Simulation summary

trigonal TlRbS (space group P3m1, trigonal)
functional: PET-OMat-S (machine-learned potential)
cell volume per atom: 37 Å³ per atom

K2Cd2OSe2 (space group C2/m), +3% biaxial strain in the (010) plane, other dimensions held
functional: r2SCAN+rVV10
calculated E_gap: 1.7 eV

TiNiIrSn (space group I-4m2), on the lattice of TiIrRhSn
functional: LDA+SOC
maximum atom-resolved spin moment: 0.377 μ_B
max. abs. orbital moment on a single atom: 0.035 μ_B

rhombohedral diantimony tritelluride (space group R3̄m, rhombohedral), +2.4% shear strain between [11-20] and [0001]
functional: LDA
lowest optical-branch frequency at the BZ center (negative for an imaginary mode): 50.58 cm^-1

orthorhombic Ba₄SiGeO₈ (space group Pmn2₁, orthorhombic), at 16 GPa
functional: PET-OMat-S (machine-learned potential)
lowest optical-branch frequency at the BZ center (negative for an imaginary mode): 67.27 cm^-1

HgZnO2 (space group C222)
functional: r2SCAN
cell volume per atom: 14 Å³ per atom

monoclinic BiSbTe₂I₂ (space group Pm, monoclinic)
functional: MACE-MPA-0+D3(BJ) (machine-learned potential)
cell volume per atom: 36 Å³ per atom

MgCN2 (space group P63/mmc)
functional: PBEsol
remark: doubtful: two programs disagree under PBEsol
direction-averaged lattice contribution to the thermal conductivity at room temperature: 21.79 W/(m·K)
κph(300 K) perpendicular to the c axis: 21.65 W/(m·K)
κL along the c axis at room temperature: 22.06 W/(m·K)
directionally averaged lattice thermal conductivity at room temperature without isotope scattering: 22.38 W/(m·K)